First-principles data

With DFT (PBEsol), we obtain for BaAl2ZrO6 (space group P21/m) (at 6 GPa) a longest O–X distance (X = first-shell neighbor) of 1.870 angstrom and a volume change of -6.419 %.
Calculations on Ta2O5 (space group Pmm2) (at 10 GPa) with DFT (LDA) yield a longest O–X distance (X = first-shell neighbor) of 2.114 angstrom and a volume change of -4.056 %.
With DFT (PBE), we obtain for HfSnO4 (space group Cmmm, No. 65) (+2% biaxial strain in the (001) plane) a longest O–X distance (X = first-shell neighbor) of 2.144 angstrom and a strain along the (001) plane normal of -1.146 %.
With DFT (r2SCAN), we obtain for wolframite-type ScNbO4 (space group P2/c) (-2% biaxial strain in the (001) plane) a longest O–X distance (X = first-shell neighbor) of 2.159 angstrom and a strain along the (001) plane normal of 1.670 %.
With DFT (r2SCAN), we obtain for ordered Ge0.5Si0.5O2 (space group P2, No. 3) (-1.5% uniaxial strain along [001]) a longest O–X distance (X = first-shell neighbor) of 1.742 angstrom and a mean transverse strain ε_trans of 0.296 %.
With DFT (PBE), we obtain for ordered CdScIn0.5Ga0.5O4 (space group C2/m, No. 12) (-3% biaxial strain in the (010) plane) a longest O–X distance (X = first-shell neighbor) of 2.206 angstrom and a strain along the (010) plane normal of 2.716 %.
Calculations on SnHfSiO6 (space group P2) (+1.5% uniaxial strain along [010]) with DFT (LDA) yield a longest O–X distance (X = first-shell neighbor) of 1.920 angstrom and a mean transverse strain ε_trans of -0.694 %.
Calculations on SnSiO4 (space group Pmma) (at 3 GPa) with DFT (r2SCAN) yield a longest O–X distance (X = first-shell neighbor) of 1.877 angstrom and a volume change of -2.465 %.
Calculations on CoMnV2O7 (space group C2) (+1.5% uniaxial strain along [010]) with DFT (PBEsol) yield a longest O–X distance (X = first-shell neighbor) of 2.223 angstrom and a mean transverse strain ε_trans of -0.447 %.
With DFT (LDA), we obtain for ordered Hf0.75Zr0.25O2 (space group C2/m, No. 12) (-2% biaxial strain in the (001) plane) a longest O–X distance (X = first-shell neighbor) of 2.070 angstrom and a strain along the (001) plane normal of 2.584 %.
With DFT (r2SCAN), we obtain for BaSnZr2O6 (space group Pmm2, No. 25) (-1% biaxial strain in the (001) plane) a longest O–X distance (X = first-shell neighbor) of 2.364 angstrom.
Calculations on TiIr3O8 (space group C2/m, No. 12) (+2.4% uniaxial strain along [010]) with DFT (PBEsol) yield a longest O–X distance (X = first-shell neighbor) of 2.020 angstrom and a mean transverse strain ε_trans of -0.911 %.